Computed values

Crystal; Case; Functional; Remark; Length of the new Si-F bond in the product (shorter of two) [Å]; Length of the new Si-F bond in the product (longer of two) [Å]
(110)-oriented silicon in which every top surface atom carries one F atom; "etch step (*Si)(*SiF)SiF2 + F2(g) → (*Si)SiF3 + *SiF2 (F2 breaking the Si-Si chain bond; once the site has reacted with 1 F2), lateral cell size: 1.25 nm²"; r2SCAN+rVV10; "a ligand bridges two atoms, which the equation doesn't show; the molecule's second half may instead land elsewhere or escape"; 1.59; 1.69